DFT results

Compound	Symmetry	Case	Method	Result
KInCl3	R-3, #148	-	r2SCAN meta-GGA	c13 13.17 GPa; c33 19.50 GPa; c44 5.70 GPa; isotropic Poisson ratio (VRH) 0.369; longitudinal sound speed in the polycrystalline material 3.037 km s⁻¹; transverse wave speed cT in a polycrystalline solid 1.384 km s⁻¹
Hf6CrSn2	P-62m, #189	+1.2% biaxial strain in the (10-10) plane	r2SCAN meta-GGA	cell length c 3.529 Å; calculated density 11.96 g cm⁻³; mean NN distance 2.798 Å; minimum first-shell distance around Cr 2.568 Å; first-shell Cr bond distance (max.) 2.623 Å; strain along the (10-10) plane normal -1.691 %